Computed values

Crystal	Symmetry	Case	Functional	WF [eV]
CaCuIrLa	Amm2, no. 38	(010) facet, thickness t = 10.1 Å	HSE06 hybrid DFT	3.23
Al₂NbTa₂	P4/mbm, no. 127	(101) facet, thickness t = 12.4 Å	r²SCAN+SOC	3.92
CaPd₂Sc₂	P4/mbm, no. 127	(100) facet, thickness t = 11.7 Å	DFT (PBEsol)	3.64
AgAlZr	I4mm, no. 107	(110) facet, thickness t = 10.7 Å	DFT (PBEsol)	4.06